DFT results

With PBEsol, we obtain for a Sc vacancy adjacent to an interstitial N atom in Al2Sc (Fd-3m) (remark: not checked against measurements; only metastable, as the same atoms are lower as a pair) an E_f − E_f,min for N sites, Al-rich limit bounded by zero native defect formation energy of 1.37 eV, an E_f − E_f,min for N sites, Sc-rich limit bounded by zero native defect formation energy of 3.28 eV and a relative formation energy of N (most stable site = 0) at chemical potentials midway between the two limits of 2.33 eV.
Calculations on the bond scission of adsorbed CHCHCCHO that gives CHCHCCO* and H* on rhodium (100) with rev-vdW-DF2 (remark: this method missed its lab check) yield an E_TS − E_IS, with the adsorbed reactant as initial state of 0.76 eV.